normal Si-Si bond near the interface between Si(001) and SiO2, 0.2 Å into the amorphous SiO2 from interface 2, total charge 0, reaction: Si-Si + NH3 → Si-NH2 + H-Si by r²SCAN + harmonic transition-state theory (remark: one path at one site in one model; the bonds that change differ from those named; only H's modes are counted; no tunnelling; not checked against measurements) → forward kinetic isotope effect, kH/kD, at 125 °C 5.1, forward kinetic isotope effect, kH/kD, at 400 °C 2.7, hydrogen-to-deuterium isotope effect on the backward reaction rate at 125 °C 2.0, hydrogen-to-deuterium isotope effect on the backward reaction rate at 400 °C 1.7